Te1 Ti2 (P6$_3$/mmc, No. 194), using the Pt$_2$Te cell parameters; r²SCAN+rVV10; total magnetic moment per atom 0.69 Bohr magnetons per atom
Hf1 Mn1 Sb2 (P-3m1, No. 164); AM05; theoretical band gap E$_g$ 0.00 eV
CsZnBiF6 (P312); HISS (remark: doubtful); harmonic average of the effective mass of holes over crystal directions 5.042 m0
Mg2Pt4Ag2B (I4/mmm); DFT-PBEsol; bulk elastic modulus 166 GPa
Cd1 Mg1 O2 (R3m, No. 160); SevenNet-0 (machine-learned potential); lowest Γ-point phonon frequency excluding acoustic modes (imaginary reported as negative) 90.51 cm-1
Ag1 Br6 Cs2 Y1 (Fm-3m, No. 225); DFT-HSE06; formation enthalpy -1.82 eV/atom
Si3 Ta1 Ti2 (Pmmm, No. 47); HSE12s; theoretical band gap E$_g$ 0.00 eV
Mg5ZnO6 (P-4m2), at 1.5 GPa; DD-r²SCANH; theoretical minimum direct band gap 5.990 eV
Sc4Al3N7 (R-3m); DFT-PBEsol; bulk elastic modulus 228 GPa
Ba1 N2 Ti1 (P4/nmm, No. 129); PBEsol+DMFT; theoretical band gap E$_g$ 1.51 eV
Ta2V3Mn (R-3m); RPA@r²SCAN; formation enthalpy -0.25 eV/atom
Al1 Ga1 Na2 Se4 (I-4, No. 82); DFT-HSE06 (remark: doubtful: it includes the strain energy of another functional's geometry); excess enthalpy over a mechanical mixture of I-42d NaAlSe$_2$ and I-42d NaGaSe$_2$ 0.461 meV per atom
Ge4 Ni2 Pd1 (R-3m, No. 166), biaxially strained by +1.5% in the (0001) plane; PET-OMat-S (machine-learned potential); strain energy per atom 4.698 meV per atom; mean in-plane stress σ$_∥$ (positive = tensile) 3.093 GPa
K2YO6I (Fm-3m), +2% biaxial strain in the (001) plane; DFT (LDA); volume 14.3 A^3/atom
Au1 Br1 Cl1 I1 Na4 (P2/m, No. 10), +0.8% uniaxial strain parallel to [001]; DFT-PBEsol; static ε$_r$ 7.8
Cd4 S1 Se4 Zn1 (Imm2, No. 44); DFT-HSE06; lowest Γ-point phonon frequency excluding acoustic modes (imaginary reported as negative) 37.09 cm-1